Calculated properties

Fm-3m NiSi2(111)/Pnma Ca3AsN(100), lattice match 4 by r2SCAN+rVV10 → minimum distance across the interface d_min 1.71 Å, interfacial dipole shift 2.73 eV
P4/mmm Ba2Nb5O9(001)/I4/mmm K2MgH4(001) by r2SCAN+rVV10 → minimum distance across the interface d_min 2.02 Å, interfacial dipole shift 1.72 eV
P6/mmm SrAg5(0001) on Fd-3m ZnGa2O4(111) by r2SCAN+rVV10 → minimum distance across the interface d_min 2.31 Å, interfacial dipole shift 0.849 eV
I41/amd YSi2(001) on Pnma CaSnO3(010) by r2SCAN+rVV10 → minimum distance across the interface d_min 1.72 Å, interfacial dipole shift 1.25 eV
Fm-3m Al(111)/R-3m Ba3P2O8(0001) by r2SCAN+rVV10 → minimum distance across the interface d_min 3.38 Å, interfacial dipole shift 1.09 eV
C2/m CuAl(11-2)/P42/nmc ZrO2(100) by r2SCAN+rVV10 → minimum distance across the interface d_min 1.83 Å, interfacial dipole shift 1.88 eV
I41md NbP(001) on R-3m CaGa2As2(11-20) by r2SCAN+rVV10 → minimum distance across the interface d_min 2.48 Å, interfacial dipole shift 0.457 eV
Pm-3m ScAl3(110)/F-43m ZnSe(110) by r2SCAN+rVV10 → minimum distance across the interface d_min 2.49 Å, interfacial dipole shift -1.20 eV
P63/mmc Ti(10-10)/Pbcn CaB2O4(001), lattice match 2 by r2SCAN+rVV10 → minimum distance across the interface d_min 1.92 Å, interfacial dipole shift 1.38 eV
P-6m2 NbN(10-10)/Im-3 IrP3(100) by r2SCAN+rVV10 → minimum distance across the interface d_min 1.70 Å, interfacial dipole shift 0.691 eV
P63/mmc Ti(10-10)/Pm-3m FeRh(100) by r2SCAN+rVV10 → minimum distance across the interface d_min 2.46 Å
Pnnm Ti2Se(100)/P63mc CdS(11-20) by r2SCAN+rVV10 → minimum distance across the interface d_min 2.35 Å, interfacial dipole shift -0.446 eV
Pnma TiSi(001)/P42/mnm TiO2(110) by r2SCAN+rVV10 → minimum distance across the interface d_min 1.87 Å, interfacial dipole shift -1.12 eV
Pnma Co2Si(101)/Ia-3 Tm2O3(110) by r2SCAN+rVV10 → minimum distance across the interface d_min 1.68 Å, interfacial dipole shift 2.63 eV
P4/mmm CoPt(001) on Pa-3 RuSe2(100) by r2SCAN+rVV10 → minimum distance across the interface d_min 2.34 Å, interfacial dipole shift -0.103 eV
Fm-3m Al(110) on R-3m RbTbS2(10-14), fit 2 by r2SCAN+rVV10 → minimum distance across the interface d_min 2.37 Å, interfacial dipole shift 1.49 eV
Pbcn Mo2C(101)/P63/mmc MoTe2(0001) by r2SCAN+rVV10 → minimum distance across the interface d_min 2.67 Å, interfacial dipole shift -0.208 eV
Pm-3n Nb3Ge(110)/Pnma CaTiO3(100) by r2SCAN+rVV10 → minimum distance across the interface d_min 2.02 Å, interfacial dipole shift -0.297 eV
P42/mnm IrO2(100)/Pnma Zr3N4(100) by r2SCAN+rVV10 → minimum distance across the interface d_min 1.84 Å, interfacial dipole shift 1.48 eV
P63/mmc Ru(10-11) on F-43m ZnS(110) by r2SCAN+rVV10 → minimum distance across the interface d_min 2.25 Å, interfacial dipole shift 0.744 eV
R-3m PdCoO2(0001) on P3121 GeO2(10-11) by r2SCAN+rVV10 → minimum distance across the interface d_min 1.96 Å
C2/m Ni3Sn4(001)/I-42d AgGaTe2(103) by r2SCAN+rVV10 → minimum distance across the interface d_min 2.32 Å, interfacial dipole shift -0.667 eV
Fm-3m Pt(110)/F-43m ZnS(110) by r2SCAN+rVV10 → minimum distance across the interface d_min 2.28 Å, interfacial dipole shift 0.902 eV
P63/mmc C(0001) on Fm-3m CrN(100) by r2SCAN+rVV10 → minimum distance across the interface d_min 3.26 Å, interfacial dipole shift 0.458 eV
Fm-3m LaSe(100)/R3m BaTiO3(11-20) by r2SCAN+rVV10 → minimum distance across the interface d_min 2.17 Å, interfacial dipole shift -1.27 eV
R-3m PtCoO2(01-12)/Fdd2 Ba3P4(110) by r2SCAN+rVV10 → minimum distance across the interface d_min 2.32 Å
Fm-3m Al(100) on P6322 SrTa4O11(10-12) by r2SCAN+rVV10 → minimum distance across the interface d_min 1.79 Å
P-6m2 WN(10-12)/P42/nmc Zn3P2(001) by r2SCAN+rVV10 → minimum distance across the interface d_min 2.36 Å, interfacial dipole shift -0.225 eV
Pmmn Cu3Ge(100)/P63mc BeO(10-10) by r2SCAN+rVV10 → minimum distance across the interface d_min 2.17 Å, interfacial dipole shift 0.792 eV
P4/nmm TaMoN(001)/I41/amd Mg2NF(001) by r2SCAN+rVV10 → minimum distance across the interface d_min 2.07 Å, interfacial dipole shift 1.44 eV
P21 HfZrO4(001) [ferroelectric hafnia (100)]/P4/mmm K2PdCl4(001) by r2SCAN+rVV10 → minimum distance across the interface d_min 2.75 Å
R-3m As(0001)/C2/m Ni3Sn4(100) by r2SCAN+rVV10 → minimum distance across the interface d_min 2.20 Å